Calculated properties

Compound & Space group & Theory & Result \\
\hline
B$_{2}$PAs & I$\bar{4}$2d, No. 122 & HSE06 & conduction-band effective mass 0.29 m0 \\
Hf$_{4}$TiS$_{4}$Se$_{6}$ & P3m1, No. 156 & vdW-DF-cx & computed energy band gap 0.00 eV \\